bare TiN(100) surface, Ti atom (bonded to 4 Cl, and to N of the surface) of intact adsorbed TiCl4, coverage 0.86 per nm² by RPBE ΔSCF on r2SCAN+rVV10 geometries (remark: its lab check passed, but had no case like this; its calibration, in a metal, may not carry over; less sure for a transition metal in a compound) → titanium 2p3/2 electron binding energy below the Fermi level after calibration against a single experimental peak 454.83 eV
bare C54-TiSi2(001), surface Ti atom (bonded to 7 Si, and to O of the adsorbate; level with the adsorbate-free surface's top heavy atom) beside reacted O3 (split into 3 × O (on Si and Ti)), coverage 0.64 per nm² by RPBE ΔSCF on r2SCAN+rVV10 geometries (remark: its lab check passed, but had no case like this; the thin slab distorts; the surface is metastable, as it has a lower form; its calibration, in a metal, may not carry over; other products may be lower) → titanium 2p3/2 electron binding energy below the Fermi level after calibration against a single experimental peak 454.24 eV